{"compound": "α-cristobalite SiO2(101) with 4.9 single silanols per nm²", "system": "reaction O-Mn(C5H5)* + H2 → O-MnH* + CpH (co-reactant's ligand exchange; following O-H* + MnCp2 → O-Mn(C5H5)* + CpH; the grafted Mn is bonded to one O and one OH of the surface), 1.63 nm² cell", "method": "transition-state theory on HSE06-D3(BJ)//r²SCAN+rVV10", "remark": "r2SCAN+rVV10 missed its lab check on barriers; a lower path may exist; a second program differs on some of this step's energies; the products lie above the transition state; the reference surface isn't in its lowest form; the reference surface relaxed to a lower form", "log10 of the rate of crossing the barrier in s⁻¹ (from the gas at 1 Torr, per free site, 100 °C)": -10.2, "log10 of the rate of crossing the barrier in s⁻¹ (from the gas at 1 Torr, per free site, 200 °C)": -7.3, "log10 of the rate of crossing the barrier in s⁻¹ (from the gas at 1 Torr, per free site, 300 °C)": -5.4, "log10 of the rate of crossing the barrier in s⁻¹ (from the gas at 1 Torr, per free site, 400 °C)": -4.0}
{"compound": "RhCl(PF₃)₂* dissociation into RhCl(PF₃)* and PF₃* on Cl-precovered Rh(211) (5.6 Cl/nm²)", "system": "surface cell area 1.78 nm²", "method": "harmonic transition-state theory on RPBE//rev-vdW-DF2", "remark": "a bond is so stretched that an adsorbate may be little more than its pieces; an adsorbed state may be short-lived; it may split as it lands; may be too fast, as any rise to the separated fragments isn't counted", "log10 of the forward rate constant in s⁻¹ (200 °C)": 11.6, "log10 of the forward rate constant in s⁻¹ (300 °C)": 11.7, "log10 of the forward rate constant in s⁻¹ (400 °C)": 11.7}
{"compound": "(2×1)-reconstructed Si(100) surface with each dimer atom capped by a single H", "system": "band of the rock of CH3 bonded to C (mixed with the skeletal bend at C bonded to two C and O; 8 modes per cell) at the reacting site after the step Si-H* + Ir(acac)3 → Si-Ir(acac)2* + Hacac, cell area 1.2 nm²", "method": "r²SCAN+rVV10", "remark": "the product may have lower forms", "harmonic wavenumber of the band's lowest mode [cm-1]": 1023, "harmonic wavenumber of the band's highest mode [cm-1]": 1046}
{"compound": "amorphous oxide with a metal composition of In:Ga:Zn = 3:1:1", "system": "Zn atom (bonded to 4 O; 2.23 Å from the defect) at an O vacancy holding one H (charge +1; as H on metal; the missing O was bonded to 3 In and 1 Zn; nearest metals In at 2.1 Å, In at 2.2 Å, Zn at 2.2 Å, In at 2.4 Å and Ga at 2.9 Å)", "method": "LAK on r²SCAN geometries", "remark": "such values missed their lab check; a learned potential made the glass", "quadrupole coupling C_Q of ⁶⁷Zn [MHz]": -25.4}
{"compound": "GaN(101̄0) with all top-layer Ga and N atoms singly terminated by NH₂ and H, respectively", "system": "etch step *Ga + *NH2 + HF(g) + HF(g) → *Ga-F + HF(g) + NH3(g) (HF turning NH2 into NH3, with a second HF as the proton's relay), 0.99 nm² surface cell", "method": "r²SCAN+rVV10", "remark": "the saddle covers only a later part of the step; the saddle covers only part of the step; so low a frequency is only rough", "lower bound on the transition state's imaginary frequency [cm-1]": 59}
{"compound": "pseudomorphic Al0.25Ga0.75N on GaN(0001)", "system": "Ga atom (bonded to 3 N at 1.95 to 2.00 Å; 1.9 Å from the defect's centre; 4.1 Å into the GaN from the interface at the N face (000-1) of GaN) at an N vacancy (charge 0; spin moment 1 μB; 3.6 Å into the GaN from the interface at the N face (000-1) of GaN) in a stack", "method": "PBEsol ΔSCF on HSE06 geometries", "remark": "atoms' shifts narrowly missed their lab check; one small model of the interface; the alloy is an ordered stand-in", "initial-state part of the Ga 2p shift (relative to the mean line inside the GaN without the defect) [eV]": 0.35}
{"compound": "MoN", "space_group": "No. 62", "system": "Znᵢ diffusion, a > c > b", "method": "r2SCAN meta-GGA", "Bader charge of Zn (in the lowest state) [e]": 0.64, "magnetic moment of Zn (in the lowest state) [μB]": 0, "relaxation volume (in the lowest state) [Å³]": 16.0, "shortest Zn-N distance (in the lowest state) [Å]": 1.86, "shortest Zn-Mo distance (in the lowest state) [Å]": 2.38}
{"compound": "a-InGaZnO₄ (cooling rate 270 K/ps)", "system": "O atom (neighbours Ga at 1.85 Å (which has 4 O), Ga at 2.01 Å (5 O), In at 2.08 Å (5 O)), defect-free, melt-quenched sample 8, broadened by 1 eV, energy scale aligned to the experimental peak of ZnO", "method": "r²SCAN with a full core hole", "remark": "such values missed their lab check; a learned potential made the glass", "onset of the O K-edge absorption (where the cross-section reaches 0.25 Mb) [eV]": 532.25, "centroid of the O K-edge absorption (over 528 to 548 eV) [eV]": 538.42, "peak energy of the O K-edge absorption (1st of 2 peaks) [eV]": 534.5, "peak energy of the O K-edge absorption (2nd of 2 peaks) [eV]": 541.6}
{"compound": "reaction Al(iPr-amd)Cl* → AlCl* + iPr-amd* on Al/Cu-terminated η2-CuAl(001) (axes b < c < a)", "system": "iPr-amd: N,N'-diisopropylacetamidinate", "method": "r²SCAN+rVV10//rev-vdW-DF2", "remark": "the same calculation in rev-vdW-DF2 missed its lab check; DFT didn't follow the whole path", "activation barrier from the adsorbed reactant [eV]": 1.53}
{"compound": "wurtzite AlN", "space_group": "P63mc", "system": "Os on Al's site, net spin 0 μB at charge +1 and 1 μB at charge 0", "method": "r²SCAN + one-dimensional multiphonon theory with HSE06 coupling", "remark": "from an extrapolated curve; other routes probably dominate; such values missed their lab check badly, and real capture can be far faster", "direct multiphonon capture cross-section at 300 K (electron capture at charge +1) [cm²]": 4.4e-19}
{"compound": "bare RuAl(110)", "system": "ordered monolayer of the alkyne C14H26 (R-C≡CH → RCC* + ½ H2, R = dodecyl), 5.32 molecules per nm², 2 per cell", "method": "rev-vdW-DF2", "remark": "r2SCAN+rVV10's magnetism here may be an artefact", "number of gauche bonds in the tails [per cell]": 0, "mean number of bonds to the surface [per molecule]": 5, "mean bond length from the molecule's C to the surface's Al [Å]": 2.21, "mean bond length from the molecule's C to the surface's Ru [Å]": 2.11}
{"compound": "ZrCp(NMe2)3 adsorbed on bare GaAs(110)", "system": "molecular adsorption, coverage 0.74 nm⁻²", "method": "RPBE-D3//r²SCAN+rVV10", "remark": "the same calculation in r2SCAN+rVV10 missed its lab check", "adsorption energy (negative if bound) [eV]": -1.17}
{"compound": "[WO₂(H₂PO₄)₂(OH)(H₂O)]− in water", "system": "octahedral, singlet, ligand bound by 2 phosphoryl O, protonated at phosphoryl O ×4; ligand, in any protonation state: phosphate", "method": "ωB97M-V/SMD//B3LYP-D4 with 12 explicit outer waters", "total intrinsic atomic orbital charge on the outer waters [e]": 0.04}
{"compound": "monoclinic ZrO₂", "system": "Sr-Nb pair (Sr_{Zr}–Nb_{Zr}), charge -2, spin 1/2, about C1 symmetry, nucleus: Sr with 7 O at 2.29 to 2.48 Å, part of the defect, 3.34 Å from the atom with the most spin", "method": "DD-PBE0 on HSE06 geometries", "quadrupole coupling eQVzz/h of ⁸⁷Sr [MHz]": 40.8, "net spin on the atom (in its Voronoi cell) [electrons]": 0.000}
{"compound": "tetragonal rutile SnO₂", "system": "Ga-Al pair (Ga_{Sn}–Al_{Sn}), charge -1, spin 1/2, about Cs symmetry, nucleus: O with 1 Al at 2.09 Å, 1 Sn at 2.19 Å and 1 Ga at 2.23 Å, with the most spin", "method": "DD-PBE0 on HSE06 geometries", "isotropic ¹⁷O hyperfine coupling a [MHz]": -52.3, "axial ¹⁷O hyperfine coupling b (A∥ = a + 2b) [MHz]": -133, "quadrupole coupling eQVzz/h of ¹⁷O [MHz]": -13.7, "net spin on the atom (in its Voronoi cell) [electrons]": 0.915}
{"compound": "subsurface interstitial B under the Al/Co-terminated CoAl(110) surface", "system": "1.5 B atoms/nm², most stable site up to 2.15 Å deep", "method": "rev-vdW-DF2", "remark": "run without spin, though it may be magnetic; a host atom moved far off its site", "vibrational frequency of B in the fixed host (lowest of three modes) [cm⁻¹]": 295, "vibrational frequency of B in the fixed host (middle of three modes) [cm⁻¹]": 412, "vibrational frequency of B in the fixed host (highest of three modes) [cm⁻¹]": 657}
{"compound": "amorphous HfO₂ layer between (001)-oriented Ti₃AlC electrodes", "system": "Al atom (bonded to 8 Ti at 2.69 to 3.12 Å, 1 Hf at 2.79 Å and 1 La at 3.18 Å; bonded to the added La; in the electrode's outer plane) at La on Hf's site (2.7 Å into the amorphous HfO2 from the electrode's outer plane) in a stack", "method": "r2SCAN meta-GGA", "remark": "one small model of the interface; the stack's own moments are left out", "Bader charge of Al (ground state) [e]": -1.30}
{"compound": "bare a-Al₂O₃ surface", "system": "surface Al atom (bonded to 3 O, and to Cl of the adsorbate; 0.1 Å below the adsorbate-free surface's top heavy atom) beside reacted BCl3 (split into BCl2 (on Al and O) and Cl (on Al)), θ = 0.90 nm⁻²", "method": "r²SCAN on r²SCAN+rVV10 geometries", "remark": "one small patch, and a learned potential made the glass; other products may be lower", "Bader charge of Al (ground state) [e]": 2.46, "Bader charge of Al (with the core hole, counting its charge) [e]": 2.87}
{"compound": "α-SnO", "space_group": "P4/nmm", "system": "Na on Sn's site next to a vacancy of O, charge +1", "method": "r2SCAN meta-GGA", "Bader charge of O (one atom 6.0 Å from the defect's centre) [e]": -1.32}
{"compound": "clean MgO(100)", "system": "Si atom (in a molecule with no bond to the surface; bonded to N and 3 C; one of 2 alike) of intact adsorbed SiMe3(NHSiMe3), θ = 0.71 nm⁻²", "method": "PBEsol ΔSCF on r²SCAN+rVV10 geometries", "remark": "not checked against measurements", "core-level Si 2p3/2 binding-energy shift (relative to Si bonded to N and 3 C in gaseous SiMe3(NHSiMe3)) [eV]": -0.52}
{"compound": "bixbyite In₂O₃", "system": "In-site Co, charge -1, spin 3/2, on the In site with 6 O at a mean 2.19 Å, about C2 symmetry, nucleus: O with 3 In at 2.11 to 2.16 Å and 1 Co at 2.24 Å, 2.24 Å from the atom with the most spin, mean of 2 alike", "method": "r²SCAN on HSE06 geometries", "quadrupole coupling eQVzz/h of ¹⁷O [MHz]": 2.46, "net spin on the atom (in its Voronoi cell) [electrons]": 0.037}
{"compound": "the reaction Si2Cl6* → 2 SiCl3* on Ni-terminated δ-Ni2Si(100) (axes b < a < c) precovered with 13.4 Si per nm²", "system": "1.05 nm² cell", "method": "harmonic transition-state theory on RPBE//rev-vdW-DF2", "remark": "the surface itself rearranges; a lower path, on which other bonds change too, may exist; only an estimate, as no saddle converged", "log10 of the backward rate constant in s⁻¹ (300 °C, per site at unit coverages)": -12.6}
{"compound": "monoclinic HfO2", "space_group": "P21/c", "system": "Mg on Hf's site next to W on Hf's site, charge +1, spin 1/2, about C1 symmetry, nucleus: O with 3 Hf at 2.04 to 2.18 Å, 2.75 Å from the atom with the most spin", "method": "HSE06 hybrid DFT", "remark": "this charge is never the stable one", "net p spin on the atom (in its PAW sphere) [electrons]": 0.035}
{"compound": "wurtzite ZnO", "space_group": "P63mc", "system": "Cu on Zn's site next to a vacancy of Zn, net spin 3 μB at charge 0 and 2 μB at charge -1", "method": "DD-r²SCAN", "remark": "a lower electronic state was found; such values missed their lab check", "relaxation energy (charge 0, from the geometry of charge -1) [eV]": 0.77, "Huang Rhys factor (charge 0, from the geometry of charge -1)": 25, "effective phonon energy (charge 0, along the 0/-1 configuration coordinate) [meV]": 26, "relaxation energy (charge -1, from the geometry of charge 0) [eV]": 0.98, "Huang Rhys factor (charge -1, from the geometry of charge 0)": 28, "effective phonon energy (charge -1, along the 0/-1 configuration coordinate) [meV]": 32}
{"compound": "HfB₂", "space_group": "No. 191", "system": "vacancy-mediated W diffusion, substituting for Hf, as a complex with a vacant Hf site", "method": "RPBE on r²SCAN geometries", "remark": "not checked against measurements; may not be converged with the cell's size", "solute-vacancy binding energy (positive if they attract) [eV]": 0.63}
{"compound": "the reaction 2 Cu(hfac)(vtms)(g) → Cu(s) + Cu(hfac)2(g) + 2 vtms(g)", "system": "hfac: hexafluoroacetylacetonate, vtms: vinyltrimethylsilane, SiC5H12", "method": "RPBE//rev-vdW-DF2", "remark": "this method missed its lab check, putting depositions too far uphill", "electronic reaction energy [eV]": 0.76, "reaction free energy with each gas at 1 bar (200 °C) [eV]": -0.14, "reaction free energy with each gas at 1 bar (300 °C) [eV]": -0.31, "reaction free energy with each gas at 1 bar (400 °C) [eV]": -0.48}
{"compound": "Eu-doped monoclinic ZrO₂ (P21/c) with Eu on 12.5% of cation sites and charge-compensating vacancies on 3.12% of O sites", "system": "unstressed, disorder represented by a single Zr₂₈Eu₄O₆₂ quasirandom cell", "method": "HSE06 on r²SCAN+rVV10 geometries", "remark": "not checked against measurements; 4f levels left out", "theoretical band gap (counting any defect levels) [eV]": 5.10}
{"compound": "unsupported 6-cation-layer Hf₀.₅Zr₀.₅O₂ (1̄11) slab cleaved from the monoclinic P21/c phase", "system": "Hf and Zr in alternate planes, with 2 H2O taken up on each face, doped with 2 N for O and 1 O vacancy per 44 Å² cell, dopants in the outermost cation layer at the face with the higher vacuum level before doping", "method": "LDA on r²SCAN+rVV10 geometries", "remark": "not checked against measurements; sensitive to the arrangement of H", "change on doping in the vacuum-level step (face with the higher vacuum level before doping minus face with the lower vacuum level before doping) [eV]": -0.85}
{"compound": "reaction Ni(CH2CHCH2)2(g) + SiH2I2(g) → NiSi(s) + 3 C2H2(g) + 3 H2(g) + I2(g)", "method": "r²SCAN+rVV10//rev-vdW-DF2", "remark": "this method missed its lab check, putting depositions too far uphill", "electronic reaction energy [eV]": 7.01, "reaction free energy with each gas at 1 bar (200 °C) [eV]": 3.18, "reaction free energy with each gas at 1 bar (300 °C) [eV]": 2.52, "reaction free energy with each gas at 1 bar (400 °C) [eV]": 1.84}
{"compound": "free-standing (011̄1) La₂O₃ slab (hexagonal, P-3m1) comprising 6 cation layers", "system": "planes indexed in a 3.9 × 3.9 × 6.1 Å lattice, (2×1) surface mesh, loading of 3 HF/55 Å² on each face", "method": "r²SCAN+rVV10", "remark": "not checked against measurements", "change from the bulk in the spacing between cation layers 1 and 2 (counted from the surface, mean of both faces) [%]": 2.8, "change from the bulk in the spacing between cation layers 2 and 3 (counted from the surface, mean of both faces) [%]": 1.8, "change from the bulk in the spacing between cation layers 3 and 4 (counted from the surface, mean of both faces) [%]": -0.5}
{"compound": "4H-SiC", "system": "Mg-Ga pair (Mg_{Si}–Ga_{Si}), lowest-energy structure taken separately for each charge", "method": "DD-r²SCAN", "remark": "the pair may not be bound; not checked against measurements", "lowest principal value of the elastic dipole (positive if it expands the crystal) (charge -2, Fermi level at the valence band top) [eV]": 15.3, "middle principal value of the elastic dipole (positive if it expands the crystal) (charge -2, Fermi level at the valence band top) [eV]": 19.0, "highest principal value of the elastic dipole (positive if it expands the crystal) (charge -2, Fermi level at the valence band top) [eV]": 20.4}
{"compound": "gaseous TaCl4(OCH2CF3)", "system": "name: tetrachloro(2,2,2-trifluoroethoxo)tantalum", "method": "G0W0@ωB97X-D3(BJ)//ωB97X-D3(BJ)", "remark": "not checked against measurements", "binding energy of occupied level 1 (counted from the highest, with levels of like energy grouped) [eV]": 11.3, "binding energy of occupied level 2 (counted from the highest, with levels of like energy grouped) [eV]": 11.8, "binding energy of occupied level 3 (counted from the highest, with levels of like energy grouped) [eV]": 11.9, "binding energy of occupied level 4 (counted from the highest, with levels of like energy grouped) [eV]": 12.2, "binding energy of occupied level 5 (counted from the highest, with levels of like energy grouped) [eV]": 12.2, "binding energy of occupied level 6 (counted from the highest, with levels of like energy grouped) [eV]": 13.0}